[PBE] CoFePd (P3m1, trigonal) (remark: doubtful: it includes the strain energy of another functional's geometry): ΔH_f = 0.09 eV atom⁻¹
[PBE] Ge₂NiPtZr₂ (P4̄m2, tetragonal), superlattice period 4 + 4 (remark: doubtful: it includes the strain energy of another functional's geometry): ΔH_f = -0.84 eV atom⁻¹
[PBE] Ga₂InN₃ (P3m1, trigonal): ΔH_f = -0.23 eV atom⁻¹
[PET-MAD-S 1.6+D3(BJ) (machine-learned potential)] GaInS₂, two-dimensional crystal: ΔH_f = -0.71 eV atom⁻¹
[PBEsol] C₂HfW₂Zr (P3m1, trigonal), superlattice period 2 + 2: ΔH_f = -0.43 eV atom⁻¹
[MACE-MPA-0 (machine-learned potential)] GeNi₂Si (P2₁, monoclinic): ΔH_f = -0.31 eV atom⁻¹
[PBEsol] N₂WZr (P6̄m2, hexagonal): ΔH_f = -1.10 eV atom⁻¹
[PBEsol] CoFe₂Mn₂Ni (P4mm, tetragonal), superlattice period 2 + 2: ΔH_f = 0.12 eV atom⁻¹
[PBEsol] antifluorite Rb2Se (Fm-3m): ΔH_f = -1.06 eV atom⁻¹
[revPBE] MoTaW₆ (R3̄m, rhombohedral), superlattice period 1 + 1 (remark: doubtful: it includes the strain energy of another functional's geometry): ΔH_f = -0.05 eV atom⁻¹
[SevenNet-0+D3(BJ) (machine-learned potential)] cristobalite-type BO₄P (I4̄, tetragonal): ΔH_f = -2.36 eV atom⁻¹
[r2SCAN+SOC] HfZrH4 (R-3m) (remark: doubtful: it includes the strain energy of another functional's geometry): ΔH_f = -0.58 eV atom⁻¹
[PET-OMAD-S (machine-learned potential)] LiNaSeTe (P3m1, trigonal), superlattice period 2 + 2: ΔH_f = -0.72 eV atom⁻¹
[SCAN] Pb₂SSe₂Sn₂Te (P4/mmm, tetragonal), superlattice period 1 + 1 (remark: doubtful: it includes the strain energy of another functional's geometry): ΔH_f = -0.40 eV atom⁻¹
[PBEsol] Al₂CsF₈K (P4̄m2, tetragonal), superlattice period 1 + 1: ΔH_f = -3.21 eV atom⁻¹
[PBE] As₂Mo₂P₂TaW (Pm, monoclinic), superlattice period 1 + 1: ΔH_f = -0.43 eV atom⁻¹